Simulation summary

Sc5Si3 (space group P63/mcm)
functional: DFT (PBEsol)
shear modulus G: 75 GPa
Young's modulus: 176 GPa

Ca3Mo2O7 (space group Cmc2_1, No. 36)
functional: PBEsol+U, on the structure from r²SCAN, of the electrons alone, at long wavelengths
refractive index anisotropy (Δn): 0.258
refractive index (RI): 2.417

(113) Y2Ge5 surface (space group Pmmn, No. 59)
functional: r2SCAN meta-GGA
γ_surf: 0.9 J/m^2

Pr2Pd2O7 (space group Fd-3m, No. 227)
functional: HSE06 hybrid DFT
remark: 4f levels left out
computed E_gap: 2.1 eV

V5W5Si6 (space group Cm, No. 8)
functional: r2SCAN meta-GGA
computed E_gap: 0.0 eV

Bi3AlS6 (space group Cmc2_1, No. 36)
functional: r²SCAN+rVV10
shear modulus G: 20 GPa
Young's modulus: 54 GPa

Zr2Ni3 (space group Cmcm)
functional: r2SCAN meta-GGA
shear modulus G: 38 GPa
Young's modulus: 105 GPa

Hf4N5 (space group I4/m), (130) surface
functional: r2SCAN meta-GGA
γ_surf: 1.4 J/m^2